1. HfPt4Sb4Ti2(101) slab (space group I-42m), terminated by a half-occupied layer of Sb, with Pt beneath, from the bulk band edges: r2SCAN electron affinity (EA) 3.83 eV
2. ordered AgGaTe1.5Se0.5 (space group C2), terbium-for-silver substitution: r2SCAN+rVV10 with HSE06 band edges (remark: further charges may be stable) luminescence band width at room temperature for capture of a hole by the defect with charge 0 0.25 eV
3. AlMg4Sc3(011) slab (space group Immm), terminated by a half-occupied layer of Sc, with Mg, Mg, Sc and Al beneath: r2SCAN tensile surface stress τ averaged over in-plane directions 1.3 N/m
4. In2SeTe3Zn (space group P1), tin-for-indium substitution, Wyckoff position 1a at (0.24, 0.76, 0.48), chemical potentials most favourable to the defect: r2SCAN+rVV10 with HSE06 band edges charge-state +1 formation energy (E_F at the VB maximum) -0.22 eV, charge-state 0 formation energy (E_F at the VB maximum) 0.84 eV, charge-state -1 formation energy (E_F at the VB maximum) 2.07 eV
5. AlMo2W(010) slab (space group Ama2), terminated by 2 Al, with WMo beneath: r2SCAN work function φ 4.28 eV
6. low quartz (silica), hafnium-for-silicon substitution adjacent to a carbon-for-oxygen substitution: HSE06 (remark: C_O–Hf_Si(-2) has rearranged away from the named sites) E_b (positive means attraction) for n-type limit, E_F = E_c 1.28 eV
7. C10H12MnN2O6(010) slab (space group C2/c), terminated by 2 H (out of O2H2), with 2 O (out of O2H2) and 2 H beneath, from the bulk band edges: r2SCAN+rVV10 IP 5.28 eV
8. AsCs3Se4(010) slab (space group Pnma), Cs-terminated, with Se beneath: r2SCAN+rVV10 tensile surface stress τ averaged over in-plane directions 0.2 N/m
9. BaSi4O9 (space group P-6c2), Fe on Si's site, site 2c at 1/3 2/3 0, in the growth that favours it most: r2SCAN with HSE06 band edges charge-state +1 formation energy (E_F at the VB maximum) -0.02 eV, charge-state 0 formation energy (E_F at the VB maximum) 1.37 eV, charge-state -1 formation energy (E_F at the VB maximum) 3.67 eV, charge-state -2 formation energy (E_F at the VB maximum) 9.37 eV
10. ordered Mg0.25Zn0.75O (space group Pmn21), native oxygen interstitial, in the growth regime where the defect forms most readily: r2SCAN with HSE06 band edges charge-state +1 formation energy (E_F at the VB maximum) 1.99 eV, charge-state 0 formation energy (E_F at the VB maximum) 2.83 eV, charge-state -1 formation energy (E_F at the VB maximum) 5.87 eV, charge-state -2 formation energy (E_F at the VB maximum) 8.66 eV
11. wurtzite gallium nitride, phosphorus-for-nitrogen substitution adjacent to a carbon-for-gallium substitution: HSE06 (remark: C_Ga–P_N(+5) may not be converged; C_Ga–P_N can rearrange into a lower defect) E_b (positive means attraction) for p-type limit, E_F = E_v 2.81 eV
12. Ge2Ni2Y(001) slab (space group I4/mmm), Y-terminated, with Ge beneath: r2SCAN work function φ 2.85 eV
13. F6NiSr(10-10) slab (space group R-3m), terminated by F (out of 3 F), with 2 F (out of 3 F) and SrNi beneath, from the bulk band edges: HSE06 electron affinity (EA) 7.17 eV
14. zinc sulfate(111) slab (space group Cmcm), terminated by a half-occupied layer of Zn, with O beneath, from the bulk band edges: HSE06 electron affinity (EA) 3.27 eV
15. Mo2SeS3 (space group P3m1), Mo vacancy, site 1b at 1/3 2/3 0.49, in the growth that favours it most: r2SCAN+rVV10 with HSE06 band edges defect formation energy E^f for a mid-gap Fermi level 4.19 eV
16. In3S6Sb(100) slab (space group P21/m), terminated by 2 S, with In beneath and, on the other side, In-terminated, with 2 S beneath: r2SCAN+rVV10 γ_avg 0.39 J/m^2, offset of occupied surface levels above the VB edge 0.31 eV, unoccupied surface-state position below the conduction band edge 0.46 eV, average tensile surface stress (τ_11 + τ_22)/2 0.4 N/m
17. CaCo2F6(10-10) slab (space group P-31m), CoF2-terminated, with CaF2 beneath: r2SCAN+U unoccupied surface-state position below the conduction band edge 0.63 eV, tensile surface stress τ averaged over in-plane directions 0.6 N/m
18. ordered CdTe0.75S0.25(100) slab (space group Pmm2), Cd2Te2-terminated, with Cd2TeS beneath, from the bulk band edges: r2SCAN+rVV10 electron affinity (EA) 4.66 eV
19. trigonal C5V6, isolated Al impurity: r2SCAN (remark: it replaces V; with a chemical potential of -1.21 eV for the replaced atom) solution energy relative to the elemental solute 0.73 eV
20. wurtzite aluminum nitride, yttrium-for-aluminum substitution adjacent to a beryllium-for-aluminum substitution: HSE06 (remark: the host may rearrange around Be_Al–Y_Al(+1)) E_b (positive means attraction) for (Be_Al–Y_Al)¹⁺ formed from Be_Al⁰ + Y_Al¹⁺ 0.49 eV
21. h-boron nitride (space group P63/mmc), carbon-for-nitrogen substitution adjacent to a beryllium-for-boron substitution: r2SCAN E_b (positive means attraction) for (Be_B–C_N)¹⁺ formed from Be_B⁰ + C_N¹⁺ 0.33 eV, E_b (positive means attraction) for (Be_B–C_N)⁰ formed from Be_B⁰ + C_N⁰ 0.20 eV, E_b (positive means attraction) for (Be_B–C_N)¹⁻ formed from Be_B¹⁻ + C_N⁰ -0.76 eV, E_b (positive means attraction) for (Be_B–C_N)²⁻ formed from Be_B¹⁻ + C_N¹⁻ -1.86 eV
22. Ca2(Se2O5)(SeO3) (space group P-1), N on O's site, site 2i at 0.25 0.07 0.96, in the growth that favours it most: r2SCAN with HSE06 band edges charge-state +3 formation energy (E_F at the VB maximum) 0.39 eV, charge-state +2 formation energy (E_F at the VB maximum) 0.94 eV, charge-state +1 formation energy (E_F at the VB maximum) 2.15 eV, charge-state 0 formation energy (E_F at the VB maximum) 3.81 eV, charge-state -1 formation energy (E_F at the VB maximum) 6.12 eV
23. Ga2TeS2 (space group Cc), S vacancy, site 4a at 0.19 0.09 0.61: r2SCAN+rVV10 with HSE06 band edges E(2+/0) - E_VBM 0.24 eV, E_CBM - E(2+/0) 2.29 eV, E(0/1-) - E_VBM 1.89 eV, E_CBM - E(0/1-) 0.64 eV, E(1-/2-) - E_VBM 1.93 eV, E_CBM - E(1-/2-) 0.60 eV
24. NaInGe2O6 (space group C2/c), (110) surface, ending in O over InO, from the bulk band edges: r2SCAN IP 7.67 eV
25. AlGaSr(0001) slab (space group P-6m2), Sr-terminated, with GaAl beneath and, on the other side, GaAl-terminated, with Sr beneath: r2SCAN γ_avg 1.01 J/m^2, average tensile surface stress (τ_11 + τ_22)/2 -0.6 N/m
26. TiO2, O migration by the vacancy mechanism, rutile, charge +2: HSE06 (remark: not checked against measurements) E_m (second-shortest jump, 2.78 Å) 1.27 eV
27. Ca5CoO6 (space group C2/m), (111) surface, ending in Ca2O2 over CaCoO2, from the bulk band edges: r2SCAN+U electron affinity (EA) 0.87 eV
28. BiAs3S6 (space group P21/m), (10-2) surface, ending in Bi over S, from the bulk band edges: r2SCAN+rVV10 IP 5.35 eV
29. IGZO (space group P2/m), hydrogen in an interstitial position adjacent to a lithium-for-zinc substitution, ordered alloy structure: HSE06 E(1+/0) - E_VBM 0.14 eV, E_CBM - E(1+/0) 2.84 eV
30. CuGe2LaMn(101) slab (space group I-4m2), Mn-terminated, with Ge beneath and, on the other side, La-terminated, with Cu beneath: r2SCAN γ_avg 1.36 J/m^2, average tensile surface stress (τ_11 + τ_22)/2 1.1 N/m
31. alpha-zinc diphosphide, sulfur-for-phosphorus substitution, 8b lattice site, (x, y, z) = (0.01, 0.02, 0.37), growth limit where this defect forms most easily: r2SCAN with HSE06 band edges charge-state +1 formation energy (E_F at the VB maximum) 0.36 eV, charge-state 0 formation energy (E_F at the VB maximum) 1.83 eV, charge-state -1 formation energy (E_F at the VB maximum) 3.51 eV
32. GaO5SrTa (space group C2/c), tantalum antisite on the gallium site: r2SCAN with HSE06 band edges (remark: further charges may be stable) E(2+/1+) - E_VBM 4.39 eV, E_CBM - E(2+/1+) 0.83 eV